Computed values

crystal  symmetry  case  functional  result
SrCu$_2$GeS$_4$  P3$_2$21, trigonal  N$_{\mathrm{S}}$ center, site 6c at 0.1 0.77 0.5  r²SCAN with HSE06 band edges  transition level above valence band (0/-1) 0.75 eV; transition level below conduction band (0/-1) 1.64 eV
Heusler Co$_2$HfGa  -  (100) surface, top layer HfGa, then 2 Co  r²SCAN  work function 3.44 eV